First-principles data

WOsB4 (Pmma) | r²SCAN | total magnetic moment per atom 0.0 μB per atom
BaMo2P2 (I4/mmm) | r²SCAN | total magnetic moment per atom 0.0 μB per atom